According to r2SCAN+U, rhombohedral CoPaF6 [R-3, #148] has an electrons per atom (filled shells, F 2p) of 5.5 and a band centre from the valence band top (filled shells, F 2p) of -6.68 eV.